Within DFT-PBEsol, TaOTe (Pmn21) is found to have a density of states within about 0.2 eV of the Fermi energy of 0.610 states/eV per atom.
Within DFT-PBE, AgCaAlAs2 (Pmmm) is found to have a density of states within about 0.2 eV of the Fermi energy of 0.347 states/eV per atom.
W5Co3Pt2 (#123) was studied in rev-vdW-DF2, where its density of states within about 0.2 eV of the Fermi energy equals 0.673 states/eV per atom.
Within DFT-PBE, VMnAs (#129) (+1.5% biaxial strain in the (100) plane) (remark: doubtful: the cells may differ in a second way, such as a distortion that only some of them made, so their differences needn't come from the stated change) is found to have a density of states within about 0.2 eV of the Fermi energy of 1.071 states/eV per atom, a degree of spin polarisation around E_F of -1.52 % and a largest single-site spin moment (m_max) of 2.534 Bohr magnetons.